First-principles data

formula	space group	functional	magnetic canting angle θ [degrees]	canting-induced net magnetic moment per magnetic atom [Bohr magnetons]
calcite-type iron borate	-	r²SCAN with spin-orbit coupling	0.89	0.074
orthorhombic ReCaO3	Pnma	r²SCAN with spin-orbit coupling	3.30	0.133
monoclinic MoCrF6	P2_1/c	r²SCAN with spin-orbit coupling	4.11	0.214
rhombohedral molybdenum trifluoride	R-3c	r²SCAN with spin-orbit coupling	3.29	0.162